First-principles data

tetragonal CO4Ti8 (P-4m2) by DFT-r2SCAN => volume-specific absorption cross-section σ_abs/V of a small sphere in H₂O (400–700 nm) 17 μm²/μm³, volume-specific absorption cross-section σ_abs/V of a small sphere in H₂O (700–1350 nm) 4.4 μm²/μm³
hexagonal Ga2Ni3Y (P6/mmm) by DFT-r2SCAN => volume-specific absorption cross-section σ_abs/V of a small sphere in H₂O (400–700 nm) 20 μm²/μm³, volume-specific absorption cross-section σ_abs/V of a small sphere in H₂O (700–1350 nm) 4.6 μm²/μm³
SrAgGaAl2 (Imm2) by DFT-r2SCAN => volume-specific absorption cross-section σ_abs/V of a small sphere in H₂O (400–700 nm) 14 μm²/μm³, volume-specific absorption cross-section σ_abs/V of a small sphere in H₂O (700–1350 nm) 8.1 μm²/μm³
orthorhombic Pt2RhY5 (Pbam) by DFT-r2SCAN => volume-specific absorption cross-section σ_abs/V of a small sphere in H₂O (400–700 nm) 22 μm²/μm³, volume-specific absorption cross-section σ_abs/V of a small sphere in H₂O (700–1350 nm) 5.8 μm²/μm³
orthorhombic As3La4S (Cmmm) by r2SCAN+rVV10 => volume-specific absorption cross-section σ_abs/V of a small sphere in H₂O (400–700 nm) 9.9 μm²/μm³, volume-specific absorption cross-section σ_abs/V of a small sphere in H₂O (700–1350 nm) 7.4 μm²/μm³
rhombohedral Ge4NiPd2 (R-3m) by DFT-r2SCAN => volume-specific absorption cross-section σ_abs/V of a small sphere in H₂O (400–700 nm) 14 μm²/μm³, volume-specific absorption cross-section σ_abs/V of a small sphere in H₂O (700–1350 nm) 4.6 μm²/μm³
orthorhombic Ba2OS3Ta (Immm) by DFT-r2SCAN => volume-specific absorption cross-section σ_abs/V of a small sphere in H₂O (400–700 nm) 3.4 μm²/μm³, volume-specific absorption cross-section σ_abs/V of a small sphere in H₂O (700–1350 nm) 9.6 μm²/μm³
tetragonal Ir9Sc2Zr (P4/mmm) by DFT-r2SCAN => volume-specific absorption cross-section σ_abs/V of a small sphere in H₂O (400–700 nm) 13 μm²/μm³, volume-specific absorption cross-section σ_abs/V of a small sphere in H₂O (700–1350 nm) 3.5 μm²/μm³
tetragonal Ga9SnY2 (P4/mmm) by DFT-r2SCAN => volume-specific absorption cross-section σ_abs/V of a small sphere in H₂O (400–700 nm) 7.0 μm²/μm³, volume-specific absorption cross-section σ_abs/V of a small sphere in H₂O (700–1350 nm) 1.7 μm²/μm³
Mg2NiSn (P63/mmc) by DFT-r2SCAN => volume-specific absorption cross-section σ_abs/V of a small sphere in H₂O (400–700 nm) 12 μm²/μm³, volume-specific absorption cross-section σ_abs/V of a small sphere in H₂O (700–1350 nm) 4.5 μm²/μm³
cubic AlBaCaMg (F-43m) by DFT-r2SCAN => volume-specific absorption cross-section σ_abs/V of a small sphere in H₂O (400–700 nm) 27 μm²/μm³, volume-specific absorption cross-section σ_abs/V of a small sphere in H₂O (700–1350 nm) 7.0 μm²/μm³
orthorhombic CaIn2Rh (Cmcm) by DFT-r2SCAN => volume-specific absorption cross-section σ_abs/V of a small sphere in H₂O (400–700 nm) 22 μm²/μm³, volume-specific absorption cross-section σ_abs/V of a small sphere in H₂O (700–1350 nm) 5.6 μm²/μm³